DFT results

## Ge3SiO8 (C2/m), Bi substituting for Ge (site 2 of 2), 11.1% Bi
GGA-PBEsol results
lattice constant a: 8.813 Å
lattice constant b: 5.789 Å
lattice constant c: 4.446 Å
mean distance from the doped site to its 6 nearest neighbours: 2.141 Å
change in volume per atom: 4.841 %

## Li$_{2}$Sn$_{5}$(100) surface (#127), film thickness 15.2 Å
r2SCAN meta-GGA results
remark: doubtful: it includes the strain energy of another functional's geometry
surface energy: 0.5 J/m²

## gamma-InSe (R3m), neutral In vacancy (site 2 of 2), 28-atom cell
r2SCAN+rVV10 results
calculated widest gap near the Fermi level: 1.006 eV
calculated gap between filled and empty levels: 0.000 eV
expt.: undoped InSe (γ, R3m): band gap 1.25 eV (single crystal, 298 K, PL peak energy, exfoliated multilayer flake about 20 nm thick, photoluminescence)

## MgBe2As2 (P-3m1), (11-20) surface, 7.5 Å film
HSE06@PBE results
calculated band gap: 1.7 eV

## MoSi7C8 (R3m), Ga substituting for Si (site 5 of 7), 14.3% Ga
GFN1-xTB (tight binding) results
remark: doubtful: the average over energy may be far from the value at the Fermi level itself, and can even change the other way
density of states within about 0.4 eV of the Fermi level: 0.135 states/eV per atom

## AlCu (#2), point defect V$_{\mathrm{Al}}^{0}$ (next to 3 Al and 8 Cu), periodic cell with 30 atoms
GGA-PBEsol results
density of states within about 0.4 eV of the Fermi level: 0.242 states/eV per atom

## Ge$_{5}$Si (#8), point defect V$_{\mathrm{Ge}}^{0}$ (next to 4 Ge), periodic cell with 30 atoms
GGA-PBEsol results
mean outward shift of the defect site's first shell of neighbours: -0.362 Å
largest shift of a host atom: 0.470 Å

## YAlO3 (R-3c), (11-20) surface, 10.5 Å film
GGA-PBEsol results
electron affinity: 2.5 eV

## Ga4PAs2Sb (Cm)
GGA-PBE results
lowest optical phonon at the zone centre (negative if imaginary): 51.17 cm⁻¹

## Ti2VCN2 (P-3m1), (10-10) surface, 5.2 Å film
GGA-PBE results
remark: doubtful
work function: 3.8 eV

## HfTiGe2Si2 (F222), W substituting for Hf, 25% W
GGA-PBE results
lattice constant a: 5.012 Å
lattice constant b: 8.593 Å
lattice constant c: 8.812 Å
mean distance from the doped site to its 10 nearest neighbours: 2.748 Å
change in volume per atom: -2.420 %

## MnFeNi$_{2}$(110) surface (#47), film thickness 4.2 Å
optB88-vdW results
work function: 4.4 eV

## ordered Ge$_{0.5}$Sn$_{0.5}$O$_{2}$ (#5)
MACE-MPA-0 (machine-learned potential) results
volume: 20 Å³ per atom

## TaNb3N4 (P-6m2), B substituting for N (next to 6 Nb), 1 in 16
GGA-PBEsol results
lattice constant a: 2.944 Å
lattice constant c: 11.44 Å
mean distance from the doped site to its 6 nearest neighbours: 2.230 Å
change in volume per atom: 0.814 %

## PbSnS$_{2}$ (#11), two-dimensional crystal, N = 3 layers
DFT-LDA results
remark: doubtful
electron affinity: 4.1 eV

## Co5Ni (P2/m), (001) surface, 6.0 Å film
GGA-PBEsol results
magnetic moment: 1.5 μB per atom

## TiSiO4 (P21)
MACE-MPA-0 (machine-learned potential) results
volume: 21 Å³ per atom

## Ge$_{2}$Si(100) surface (#74), H-terminated 7.9 Å slab
revPBE results
ionization energy: 4.4 eV

## Tl$_{2}$ScAlF$_{8}$ (#139)
GGA-PBEsol results
remark: doubtful: the cell and its end members may not have kept one structure
energy of mixing from TlAlF4 and TlScF4 in the P4/mmm structure: -8.323 meV/atom

## Ti$_{2}$MoNi (#225)
GGA-PBEsol results
density of states within about 0.4 eV of the Fermi level: 0.638 states/eV per atom

## ordered Hf$_{0.5}$Zr$_{0.5}$O$_{2}$(010) surface (#11), film thickness 3.6 Å
GGA-PBE results
calculated band gap: 3.7 eV

## Nb$_{2}$SC (#44)
PET-MAD-S 1.6 (machine-learned potential) results
bulk modulus: 195 GPa

## WTiC2 (R-3m), (10-10) surface, 5.2 Å film
DFT-LDA results
surface energy: 3.8 J/m²

## MgZn$_{5}$S$_{6}$ (#156), point defect P$_{\mathrm{S}}$ (site 4 of 6), 1 in every 18 substituted
GGA-PBE results
net spin moment of the cell: 1 μB
largest spin moment on one atom: 0.231 μB

## Li$_{2}$HfWO$_{6}$ (#146), point defect Pb$_{\mathrm{Li}}$ (3-fold site), 1 in every 8 substituted
GGA-PBE results
substitution energy: 4.2 eV

## NbWS$_{4}$ (#187)
r2SCAN meta-GGA results
density of states within about 0.4 eV of the Fermi level: 0.350 states/eV per atom

## spinel CdIn2O4 (Fd-3m), Ti substituting for In, 1 in 8
GGA-PBE results
lattice constant a: 9.299 Å
mean distance from the doped site to its 6 nearest neighbours: 2.025 Å
change in volume per atom: -1.052 %

## CaZnO2 (P3m1), neutral Ca-on-Zn antisite (site 2 of 3), 36-atom cell
r2SCAN meta-GGA results
calculated widest gap near the Fermi level: 1.855 eV
calculated gap between filled and empty levels: 1.855 eV

## dipotassium tetrabromopalladate (K$_{2}$PdBr$_{4}$) (#123), point defect Se$_{\mathrm{Br}}$, 1 in every 16 substituted
r2SCAN meta-GGA results
net spin moment of the cell: 1 μB
largest spin moment on one atom: 0.346 μB

## Sc$_{2}$CuS$_{3}$Se (#187), point defect Sb$_{\mathrm{Se}}$, 1 in every 4 substituted
PBE+D3(BJ) results
substitution energy: 2.7 eV

## La$_{4}$N$_{2}$Se$_{3}$(100) surface (#58), film thickness 14.4 Å
GGA-PBE results
ionization energy: 3.2 eV

## Ge$_{2}$SiC(100) surface (#31), film thickness 6.2 Å
GGA-PBEsol results
work function: 4.4 eV